LAK on r²SCAN geometries run on InGaZnO4 in a low-density amorphous state at 5.53 g/cm³, In atom (neighbours O at 2.09, 2.09, 2.12, 2.13 and 2.30 Å; nearest metal Zn at 3.06 Å; 4.6 Å from the defect) at an O vacancy (charge +1; the missing O was bonded to 2 In, 1 Ga and 1 Zn; nearest metals Zn at 1.7 Å, Ga at 1.9 Å, In at 2.3 Å, In at 2.7 Å and Zn at 3.8 Å) (remark: not checked against measurements; a learned potential made the glass; the isotropic part lacks core polarization; this form is never the stable one in HSE06) finished: isotropic ¹¹⁵In hyperfine coupling = 51.3 MHz, principal ¹¹⁵In hyperfine value (smallest in size) = 50.1 MHz, principal ¹¹⁵In hyperfine value (middle in size) = 50.5 MHz, principal ¹¹⁵In hyperfine value (largest in size) = 53.5 MHz